Formula  Space group  Case  Method  Remark  Energy of substitution [eV]
Ag1 Na2 P1  Cmcm, #63  Na-site Ca, substituted fraction x = 1/16  DFT (LDA)  doubtful: it includes the strain energy of another functional's geometry  -0.75
Ni2 Si1  P-62m, #189  Si-site As (11-fold site), substituted fraction x = 1/9  DFT-PBEsol  -  0.99
Mg2Al2Se5  P-3m1  In substituting for Al, 1 in 8  MS1  doubtful: it includes the strain energy of another functional's geometry  1.00
Li2 O4 Rb2 Th1  C2/m, #12  O-site N (4-fold site), substituted fraction x = 1/16  DFT-HSE06  doubtful: it includes the strain energy of another functional's geometry  5.43